First-principles data

Formula, Method, Result
chemisorbed oxygen on V(110) with -4.9% lattice strain, PET-MAD (a learned potential), "ΔE_ads(O, θ = 1/4 ML) -6.43 eV; adsorption energy of oxygen on increasing the coverage from 1/4 to 1/2 ML -5.29 eV; adsorption energy E_ads of the O added between 1/2 and 1 ML -4.05 eV; perpendicular O vibrational frequency at 1/4 ML 553 cm⁻¹"
chemisorbed oxygen on Al(111) with -4.5% lattice strain, "r2SCAN (VASP, free layers: 3, k points: 12, layers: 7)", "ΔE_ads(O, θ = 1/4 ML) -4.43 eV; adsorption energy of oxygen on increasing the coverage from 1/4 to 1/2 ML -4.60 eV; adsorbate-induced work function change at 1/4 ML 0.13 eV; perpendicular O vibrational frequency at 1/4 ML 445 cm⁻¹"